Simulation summary

r²SCAN predicts that a Ga atom (bonded to 5 O; 3.63 Å from the defect) at an O vacancy holding two H (charge +2; as one H on metal and a hydroxyl; the missing O was bonded to 3 Ga; nearest metals Ga at 1.8 Å, Ga at 1.8 Å, Ga at 2.3 Å, Ga at 2.9 Å and Ga at 3.3 Å) in amorphous-phase Ga$_{2}$O$_{3}$ (remark: not checked against measurements; a learned potential made the glass; without the cell's charged background, about 0.2 eV higher per unit of positive charge; with the core hole its sign may differ) has a Ga 1s BE shift (initial state only) vs. mean Ga BE of the defect-free film of 0.26 eV and an initial-state contribution to the Ga 1s binding energy shift, referenced to the same atom with no defect present of 0.06 eV. r²SCAN gives a Ga atom (bonded to 4 O; 3.65 Å from the defect) at an O vacancy (charge 0; the missing O was bonded to 1 In and 2 Ga; nearest metals Ga at 1.5 Å, Ga at 1.7 Å, In at 2.2 Å, Ga at 3.5 Å and Ga at 3.6 Å) in amorphous In-Ga oxide (In:Ga = 1:5) (remark: not checked against measurements; a learned potential made the glass; with the core hole its sign may differ) a Ga 1s BE shift (initial state only) vs. mean Ga BE of the defect-free film of 0.07 eV and an initial-state contribution to the Ga 1s binding energy shift, referenced to the same atom with no defect present of 0.06 eV. r²SCAN gives a Ga atom (bonded to 4 O; 3.32 Å from the defect) at interstitial H (charge -1; as H on metal; nearest metals In at 1.8 Å, In at 2.1 Å, In at 3.1 Å, Ga at 3.3 Å and Ga at 3.3 Å) in In-Ga-O in the amorphous phase (In:Ga at. ratio 1:1) (remark: not checked against measurements; a learned potential made the glass; usually not the lowest form at this charge; includes a lasting rearrangement of the glass; without the cell's charged background, about 0.2 eV higher per unit of positive charge; with the core hole its sign may differ) a Ga 1s BE shift (initial state only) vs. mean Ga BE of the defect-free film of -0.07 eV and an initial-state contribution to the Ga 1s binding energy shift, referenced to the same atom with no defect present of 0.04 eV. r²SCAN gives a Ga atom (bonded to 4 O; 2.50 Å from the defect) at interstitial H (charge -1; as a hydroxyl; nearest metals Ga at 2.5 Å, Ga at 2.6 Å, In at 2.7 Å, In at 3.2 Å and Ga at 3.2 Å) in In-Ga-O in the amorphous phase (In:Ga at. ratio 1:2) (remark: not checked against measurements; a learned potential made the glass; metals trap two of the electrons, and in HSE06 such forms are almost never as stable as charge +1; without the cell's charged background, about 0.2 eV higher per unit of positive charge; with the core hole its sign may differ) a Ga 1s BE shift (initial state only) vs. mean Ga BE of the defect-free film of -0.02 eV and an initial-state contribution to the Ga 1s binding energy shift, referenced to the same atom with no defect present of 0.10 eV. r²SCAN gives a Ga atom (bonded to 4 O; 3.76 Å from the defect) at an O vacancy holding one H (charge -1; as H on metal; the missing O was bonded to 2 Ga and 1 Zn; nearest metals Ga at 1.4 Å, Zn at 1.8 Å, Ga at 2.2 Å, Ga at 3.1 Å and Ga at 3.2 Å) in Ga-Zn-O in the amorphous phase (Ga:Zn at. ratio 2:1) (remark: not checked against measurements; a learned potential made the glass; metals trap two of the electrons; without the cell's charged background, about 0.2 eV higher per unit of positive charge; with the core hole its sign may differ) a Ga 1s BE shift (initial state only) vs. mean Ga BE of the defect-free film of 0.26 eV and an initial-state contribution to the Ga 1s binding energy shift, referenced to the same atom with no defect present of 0.04 eV. r²SCAN gives a Ga atom (bonded to 4 O; 3.88 Å from the defect) at interstitial H (charge -1; as H on metal; nearest metals In at 1.9 Å, In at 2.1 Å, Ga at 2.8 Å, In at 3.0 Å and Ga at 3.0 Å) in amorphous In-Ga-Zn-O (In:Ga:Zn = 1:4:1) (remark: not checked against measurements; a learned potential made the glass; usually not the lowest form at this charge; without the cell's charged background, about 0.2 eV higher per unit of positive charge; with the core hole its sign may differ) a Ga 1s BE shift (initial state only) vs. mean Ga BE of the defect-free film of -0.04 eV and an initial-state contribution to the Ga 1s binding energy shift, referenced to the same atom with no defect present of 0.08 eV. r²SCAN predicts that a Ga atom (bonded to 4 O; 3.30 Å from the defect) at an O vacancy (charge 0; the missing O was bonded to 1 In, 1 Ga and 1 Zn; nearest metals Zn at 1.5 Å, In at 1.6 Å, Ga at 2.6 Å, Ga at 3.3 Å and In at 3.7 Å) in amorphous InGaZnO$_{4}$ quenched at 3 K/ps (remark: not checked against measurements; a learned potential made the glass; with the core hole its sign may differ) has a Ga 1s BE shift (initial state only) vs. mean Ga BE of the defect-free film of 0.01 eV and an initial-state contribution to the Ga 1s binding energy shift, referenced to the same atom with no defect present of -0.14 eV. r²SCAN gives a Ga atom (bonded to 4 O; 3.05 Å from the defect) at an O vacancy (charge +2; the missing O was bonded to 4 Zn; nearest metals Zn at 1.8 Å, Zn at 2.1 Å, Zn at 2.4 Å, Zn at 2.5 Å and Ga at 3.0 Å) in Ga-Zn-O in the amorphous phase (Ga:Zn at. ratio 1:1) (remark: not checked against measurements; a learned potential made the glass; without the cell's charged background, about 0.2 eV higher per unit of positive charge; with the core hole its sign may differ) a Ga 1s BE shift (initial state only) vs. mean Ga BE of the defect-free film of 0.12 eV and an initial-state contribution to the Ga 1s binding energy shift, referenced to the same atom with no defect present of -0.05 eV. r²SCAN gives a Ga atom (bonded to 4 O; 3.96 Å from the defect) at interstitial H (charge -1; as H on metal; nearest metals Ga at 1.5 Å, Zn at 2.0 Å, Ga at 3.0 Å, Ga at 3.3 Å and Ga at 3.3 Å) in amorphous Ga-Zn oxide (Ga:Zn = 5:1) (remark: not checked against measurements; a learned potential made the glass; usually not the lowest form at this charge; includes a lasting rearrangement of the glass; without the cell's charged background, about 0.2 eV higher per unit of positive charge; with the core hole its sign may differ) a Ga 1s BE shift (initial state only) vs. mean Ga BE of the defect-free film of 0.02 eV and an initial-state contribution to the Ga 1s binding energy shift, referenced to the same atom with no defect present of 0.15 eV. r²SCAN predicts that a Ga atom (bonded to 4 O; 2.09 Å from the defect) at an O vacancy with one H 3.9 Å away (charge -1; as H on metal; the missing O was bonded to 2 Ga and 1 Zn; the metals nearest to the vacant site are Ga at 1.3 Å, Ga at 2.1 Å, In at 2.1 Å, Ga at 3.3 Å and Ga at 3.4 Å) in amorphous In-Ga-Zn oxide (In:Ga:Zn = 1:2:1) (remark: not checked against measurements; a learned potential made the glass; metals trap two of the electrons, and in HSE06 such forms are almost never as stable as charge +1; without the cell's charged background, about 0.2 eV higher per unit of positive charge; with the core hole its sign may differ) has a Ga 1s BE shift (initial state only) vs. mean Ga BE of the defect-free film of -0.34 eV and an initial-state contribution to the Ga 1s binding energy shift, referenced to the same atom with no defect present of -0.17 eV.